First-principles data

GaN in the flat-layer P6_3/mmc-type hexagonal structure (planarity imposed), 33.3% of cation sites occupied by Y, epitaxially strained to the (0001) plane of the wurtzite phase at -2% biaxial strain, single Ga32Y16N48 SQS by DFT-LDA (remark: not checked against measurements) -> a 3.300 Å, unit-cell dimension along the c axis 5.535 Å
polar Pca2₁ ZrO2 containing Gd on 6.25% of cation sites together with compensating O-site vacancies on 1.56% of O sites, Zr30Gd2O63 SQS (one configuration), (001) film, in-plane strain +3% biaxial, single domain, long axis labelled 1, polarization axis labelled 3 with its sense taken from the fluorite parent by DFT-LDA (remark: not checked against measurements) -> C11 250 GPa, C22 338 GPa, C33 325 GPa, C23 110 GPa, C13 87 GPa, C12 73 GPa
rutile TiO2 with 1 Hf for Ti in 8 formula units, (110) film at -2% biaxial strain, space group C2/m, the ideal rutile cell's axes a ≤ b, single domain at 0 K and fixed strain by DFT (PBEsol) (remark: the same calculation in r2SCAN+rVV10 missed its lab check; for one orientation of the dopants; undoped rutile TiO2 comes out much too soft) -> isotropic average of the static dielectric tensor 113, through-thickness static relative permittivity 126, a-axis static dielectric constant 111, static dielectric constant along b 111, c-axis static κ 117
4H-carborundum, point defect W(i), 4H, neutral charge state by HSE06 hybrid DFT (remark: from a small supercell, whose images affect the defect strongly) -> W–Si distance (4th to 6th nearest Si atoms) 2.45 Å, bond-stretching force constant k between W and its 4th through 6th closest Si atoms 5.1 eV/Å²
bare Co(0001), ordered monolayer of the thiol C11H24OS (R-SH → RS* + ½ H2, R = 11-hydroxyundecyl), 5.44 molecules per nm², 2 per cell by rev-vdW-DF2 -> number of tail bonds in the gauche conformation 0 per cell, average number of bonds to the surface 3 per molecule, average S(molecule)–Co(surface) bond distance 2.32 Å
OH-terminated amorphous Al2O3 (7.2 OH nm⁻²), reaction CHO2* + H* → H2 + CO2* at a full inhibitor layer of HCOOH (bound by HCOOH + OH* → CHO2* + H2O; 4.5 per nm²), 1.11 nm² periodic slab model by rev-vdW-DF2//r2SCAN+rVV10 (remark: r2SCAN+rVV10 missed its lab check on layers' densities and losses; a product that is written as adsorbed lies loose; one patch of a glass that a learned potential made; other bonds change too; the gaseous product is hardly bound there; the initial surface has a lower form; the slab has a lower form) -> reaction energy ΔE, products in the adsorbed state 0.88 eV
free-standing (01-11) film of 6 cation layers cut from hexagonal (P-3m1) La2O3, indexed with a = 3.9 Å, b = 3.9 Å, c = 6.1 Å, slab cell relaxed in plane, per-area values normalized to the as-cut area, no adsorbates by one-shot HSE06 on r2SCAN+rVV10 orbitals and geometries (remark: not checked against measurements; the k-mesh can miss a band edge) -> VBM depth below the mean vacuum level of the two faces 5.88 eV, electron affinity averaged over both surfaces 1.05 eV, computed band gap Eg (counting any surface states) 4.83 eV
gas-phase reaction GeHEt3 → GeHEt2 + Et by r2SCAN-D4//PBE0-D3(BJ) -> bond strength as the dissociation enthalpy at T = 298 K 287.5 kJ mol⁻¹